DFT results

MACE-MPA-0 (machine-learned potential) run on Cd8S5SeTe2 (P2/m) finished: lowest optical phonon at the zone centre (negative if imaginary) = -45.60 cm⁻¹
MACE-MPA-0 (machine-learned potential) run on V7Fe intermetallic (I4/mmm) finished: lowest optical phonon at the zone centre (negative if imaginary) = 164.5 cm⁻¹
r2SCAN+D3(BJ) run on C2H6Zn (P21/c), at 2 GPa finished: lowest optical phonon at the zone centre (negative if imaginary) = 65.47 cm⁻¹
MACE-MPA-0 (machine-learned potential) run on Ge8PbSi3 (P3m1) finished: lowest optical phonon at the zone centre (negative if imaginary) = 33.31 cm⁻¹
PET-OMAD-S+D3(BJ) (machine-learned potential) run on C31H16Br2N9 (P-1) finished: lowest optical phonon at the zone centre (negative if imaginary) = -49.02 cm⁻¹
SevenNet-0 (machine-learned potential) run on Gd2Pd6In intermetallic (P-3m1) finished: lowest optical phonon at the zone centre (negative if imaginary) = 54.69 cm⁻¹
PET-OMat-S (machine-learned potential) run on Zr2Co2Ag intermetallic (P4/mbm) finished: lowest optical phonon at the zone centre (negative if imaginary) = 89.86 cm⁻¹
HSE12 run on strontium tin telluride (SrSn2Te3) (P-3m1) finished: lowest optical phonon at the zone centre (negative if imaginary) = 17.23 cm⁻¹
r²SCAN run on chromium iron nitride (Cr2FeN) (P6_3/mmc) finished: lowest optical phonon at the zone centre (negative if imaginary) = 71.86 cm⁻¹
SevenNet-0 (machine-learned potential) run on Li3MgCr2Pd18 intermetallic (I4mm) (remark: not the ground state) finished: lowest optical phonon at the zone centre (negative if imaginary) = 34.93 cm⁻¹
PET-OMat-S (machine-learned potential) run on F5OTl2W (I4mm) finished: lowest optical phonon at the zone centre (negative if imaginary) = -38.47 cm⁻¹
GGA-PBEsol run on MnAu5 intermetallic (Cmmm) finished: lowest optical phonon at the zone centre (negative if imaginary) = 64.19 cm⁻¹